{"compound": "RbBe₂F₅", "space_group": "C2", "method": "r2SCAN", "ΔEf [eV per atom]": -3.44}
{"compound": "Ta2PdS6", "space_group": "C2/m", "method": "optB86b-vdW", "ΔEf [eV per atom]": -0.92}
{"compound": "Cu₃Ga₅As₂Se₆", "space_group": "P4̄2m", "method": "HSE06", "ΔEf [eV per atom]": -0.59}
{"compound": "AgRhS₂", "space_group": "C2/m", "method": "r2SCAN", "ΔEf [eV per atom]": -0.45}
{"compound": "SrPt", "space_group": "Pm3̄m", "method": "r2SCAN", "ΔEf [eV per atom]": -0.79}
{"compound": "Pb₂SbCl", "space_group": "P6₃/mmc", "method": "r²SCAN+rVV10", "ΔEf [eV per atom]": -0.55}
{"compound": "LuRhC2", "space_group": "Amm2", "method": "r2SCAN", "ΔEf [eV per atom]": -0.38}
{"compound": "NaMo6Te8", "space_group": "R-3", "method": "r2SCAN", "ΔEf [eV per atom]": -0.39}
{"compound": "Na₃Li₄Zn₃Cl₁₃", "space_group": "P6₃", "method": "r2SCAN", "ΔEf [eV per atom]": -1.79}
{"compound": "KPd₃Bi₄", "space_group": "R3̄m", "method": "r2SCAN", "ΔEf [eV per atom]": -0.31}
{"compound": "PdBi₂", "space_group": "Fm3̄m", "method": "r²SCAN+rVV10", "ΔEf [eV per atom]": -0.22}
{"compound": "NiCuH2", "space_group": "R-3m", "method": "r2SCAN", "ΔEf [eV per atom]": 0.05}
{"compound": "TeCl3F3", "space_group": "R3", "method": "r²SCAN+D4", "ΔEf [eV per atom]": -1.39}
{"compound": "Zr₂Re₄Os₃", "space_group": "Immm", "method": "r2SCAN", "ΔEf [eV per atom]": 0.05}
{"compound": "Li2MgZn", "space_group": "F-43m", "method": "r2SCAN", "ΔEf [eV per atom]": -0.12}
{"compound": "LiTiPd2", "space_group": "P4/mmm", "method": "r2SCAN", "ΔEf [eV per atom]": -0.54}
{"compound": "LaRh₃Al₂", "space_group": "P6/mmm", "method": "r2SCAN", "ΔEf [eV per atom]": -0.95}
{"compound": "NbP₃O₁₀", "space_group": "P1̄", "method": "r2SCAN", "ΔEf [eV per atom]": -2.38}
{"compound": "DyCu₄In", "space_group": "F4̄3m", "method": "r2SCAN", "ΔEf [eV per atom]": -0.32}
{"compound": "Tl₂Mg(CO₃)₂", "space_group": "R3̄m", "method": "r2SCAN", "ΔEf [eV per atom]": -1.67}
{"compound": "NaTlCO₃", "space_group": "C2/m", "method": "r²SCAN+rVV10", "ΔEf [eV per atom]": -1.56}
{"compound": "2H-SnS₂", "space_group": "P3̄m1", "experiment": "formation enthalpy = -154 kJ/mol (298 K)", "method": "r2SCAN", "ΔEf [eV per atom]": -0.49}
{"compound": "Cs₂Cu₂HfSe₄", "space_group": "C222", "method": "r²SCAN+rVV10", "ΔEf [eV per atom]": -1.16}
{"compound": "Lu2IrPd", "space_group": "Amm2", "method": "r2SCAN", "ΔEf [eV per atom]": -0.93}